{"formula": "HfTiIr₄Zn₂", "sg": "I4̄m2, tetragonal", "xc": "DFT-LDA", "electronic DOS in a window of about ±0.4 eV centered on the Fermi energy [states/eV per atom]": 0.413}
{"formula": "V₃S₅", "sg": "P1, triclinic", "xc": "BEEF-vdW", "electronic DOS in a window of about ±0.4 eV centered on the Fermi energy [states/eV per atom]": 0.561, "electron spin polarization in an energy window around EF [%]": 26.07, "largest local magnetic moment (spin contribution) [μB]": 1.854}
{"formula": "Ga₃B₅N₄As₄", "sg": "Cm, monoclinic", "case": "point defect As(B)⁰ (site 1 of 5), supercell size: 32 atoms", "xc": "DFT (r2SCAN)", "electronic DOS in a window of about ±0.4 eV centered on the Fermi energy [states/eV per atom]": 0.077}
{"formula": "WAl₄", "sg": "Cm, monoclinic", "xc": "MGGAC", "electronic DOS in a window of about ±0.4 eV centered on the Fermi energy [states/eV per atom]": 0.270}
{"formula": "CsPdTe", "sg": "C2/m, monoclinic", "xc": "DFT (r2SCAN)", "electronic DOS in a window of about ±0.4 eV centered on the Fermi energy [states/eV per atom]": 0.391}
{"formula": "CoNi5", "sg": "Cmmm", "case": "Au substituting for Ni (site 2 of 3), 1 in 30", "xc": "DFT (PBEsol)", "electronic DOS in a window of about ±0.4 eV centered on the Fermi energy [states/eV per atom]": 1.337, "electron spin polarization in an energy window around EF [%]": -69.94, "cell spin magnetic moment [μB]": 29.2, "largest local magnetic moment (spin contribution) [μB]": 1.792}
{"formula": "YScRhNi", "sg": "F4̄3m, cubic", "case": "point defect Rh(Y)⁰, supercell size: 32 atoms", "xc": "DFT (r2SCAN)", "electronic DOS in a window of about ±0.4 eV centered on the Fermi energy [states/eV per atom]": 0.614}
{"formula": "Ni₂Cu₃Al₃", "sg": "P6̄2m, hexagonal", "case": "point defect In(Al), substituted fraction x = 1/9", "xc": "AM05", "electronic DOS in a window of about ±0.4 eV centered on the Fermi energy [states/eV per atom]": 0.297}
{"formula": "ScRhGaAl4", "sg": "P4/mmm", "case": "In substituting for Al, 1 in 16", "xc": "DFT (r2SCAN)", "electronic DOS in a window of about ±0.4 eV centered on the Fermi energy [states/eV per atom]": 0.269}
{"formula": "YRh₄Ga₆", "sg": "P6̄m2, hexagonal", "case": "point defect Pt(Rh) (9-fold site), substituted fraction x = 1/12", "xc": "DFT (r2SCAN)", "electronic DOS in a window of about ±0.4 eV centered on the Fermi energy [states/eV per atom]": 0.362}
{"formula": "HfTi3N", "sg": "Pmn21", "xc": "DFT (r2SCAN)", "electronic DOS in a window of about ±0.4 eV centered on the Fermi energy [states/eV per atom]": 0.721}
{"formula": "B2 IrAl", "xc": "DFT-LDA", "electronic DOS in a window of about ±0.4 eV centered on the Fermi energy [states/eV per atom]": 0.368}
{"formula": "Mg3Y3PtCuAl", "sg": "P3", "case": "neutral Y vacancy, 27-atom cell", "xc": "hybrid DFT (HSE06)", "electronic DOS in a window of about ±0.4 eV centered on the Fermi energy [states/eV per atom]": 0.594}
{"formula": "Ir2Ga", "sg": "P2/m", "case": "Co substituting for Ir (next to 6 Ga and 7 Ir), 1 in 16", "xc": "hybrid DFT (HSE06)", "electronic DOS in a window of about ±0.4 eV centered on the Fermi energy [states/eV per atom]": 0.360}
{"formula": "Mg₉InGa₂", "sg": "P4/mmm, tetragonal", "case": "point defect Ge(Ga), 25% Ge doping", "xc": "HSE03", "electronic DOS in a window of about ±0.4 eV centered on the Fermi energy [states/eV per atom]": 0.353}
{"formula": "IrRh₆Co₇", "sg": "P3m1, trigonal", "case": "point defect Ru(Co) (site 4 of 7), 14.3% Ru doping", "xc": "DFT-LDA", "electronic DOS in a window of about ±0.4 eV centered on the Fermi energy [states/eV per atom]": 1.342, "electron spin polarization in an energy window around EF [%]": 2.37, "cell spin magnetic moment [μB]": 8.741, "largest local magnetic moment (spin contribution) [μB]": 1.537}
{"formula": "Be₁₂Ti", "sg": "C2/m, monoclinic", "xc": "DFT (r2SCAN)", "electronic DOS in a window of about ±0.4 eV centered on the Fermi energy [states/eV per atom]": 0.197}
{"formula": "TiNbWN3", "sg": "P-6", "case": "neutral N vacancy, 36-atom cell", "xc": "DFT (r2SCAN)", "electronic DOS in a window of about ±0.4 eV centered on the Fermi energy [states/eV per atom]": 0.192}
{"formula": "CaMgAg4", "sg": "F-43m", "case": "Li substituting for Mg, 1 in 4", "xc": "MS-B86bl", "electronic DOS in a window of about ±0.4 eV centered on the Fermi energy [states/eV per atom]": 0.446}
{"formula": "LaCo2", "sg": "P6/mmm", "case": "Ce substituting for La, 1 in 8", "xc": "DFT-LDA", "electronic DOS in a window of about ±0.4 eV centered on the Fermi energy [states/eV per atom]": 1.289, "electron spin polarization in an energy window around EF [%]": -46.62, "cell spin magnetic moment [μB]": 8.491, "largest local magnetic moment (spin contribution) [μB]": 0.655}
{"formula": "D0c Pt₃Al", "case": "point defect Ta(Pt) (site 1 of 2), substituted fraction x = 1/24", "xc": "r2SCAN+SOC", "electronic DOS in a window of about ±0.4 eV centered on the Fermi energy [states/eV per atom]": 0.432}
{"formula": "Cu3Sn", "sg": "P63/mmc", "case": "Pd substituting for Cu, 1 in 18", "xc": "hybrid DFT (HSE06)", "electronic DOS in a window of about ±0.4 eV centered on the Fermi energy [states/eV per atom]": 0.229}
{"formula": "Ni₃Cu₃Al₂", "sg": "R3m, rhombohedral", "case": "point defect Pt(Cu) (next to 4 Al, 1 Cu and 3 Ni), substituted fraction x = 1/12", "xc": "hybrid DFT (HSE06)", "electronic DOS in a window of about ±0.4 eV centered on the Fermi energy [states/eV per atom]": 0.357}
{"formula": "Sc₂ZrNi₄Si₄", "sg": "Immm, orthorhombic", "case": "point defect Pb(Si) (6-fold site), substituted fraction x = 1/16", "xc": "hybrid DFT (HSE06)", "electronic DOS in a window of about ±0.4 eV centered on the Fermi energy [states/eV per atom]": 0.364}
{"formula": "LaAgCuGe₂", "sg": "I4̄m2, tetragonal", "case": "point defect Laᵢ⁰, supercell size: 25 atoms", "xc": "BEEF-vdW", "electronic DOS in a window of about ±0.4 eV centered on the Fermi energy [states/eV per atom]": 0.349}
{"formula": "C15 TaCr₂", "case": "point defect Au(Ta), substituted fraction x = 1/8", "xc": "rev-vdW-DF2", "electronic DOS in a window of about ±0.4 eV centered on the Fermi energy [states/eV per atom]": 0.978}
{"formula": "Cr6AlP", "sg": "Pm-3", "case": "neutral Cr-on-Al antisite, 32-atom cell", "xc": "BEEF-vdW", "electronic DOS in a window of about ±0.4 eV centered on the Fermi energy [states/eV per atom]": 0.831}
{"formula": "CaPt₃P", "sg": "I4mm, tetragonal", "case": "point defect v(P)⁰, supercell size: 25 atoms", "xc": "hybrid DFT (HSE06)", "electronic DOS in a window of about ±0.4 eV centered on the Fermi energy [states/eV per atom]": 0.277}
{"formula": "A15 Ti₃Pd", "xc": "DFT (PBEsol)", "electronic DOS in a window of about ±0.4 eV centered on the Fermi energy [states/eV per atom]": 1.309}
{"formula": "Au₃Al₂", "sg": "Pnma, orthorhombic", "case": "point defect In(Au) (next to 6 Al and 4 Au), substituted fraction x = 1/24", "xc": "HSE12s", "electronic DOS in a window of about ±0.4 eV centered on the Fermi energy [states/eV per atom]": 0.191}
{"formula": "Ca₆O₅F", "sg": "C2/m, monoclinic", "case": "point defect S(O) (site 3 of 3), substituted fraction x = 1/15", "xc": "DFT-LDA", "electronic DOS in a window of about ±0.4 eV centered on the Fermi energy [states/eV per atom]": 0.199}
{"formula": "Ca₂Mg₃Ga", "sg": "R3̄m, rhombohedral", "case": "point defect In(Ga), substituted fraction x = 1/4", "xc": "DFT (r2SCAN)", "electronic DOS in a window of about ±0.4 eV centered on the Fermi energy [states/eV per atom]": 0.563}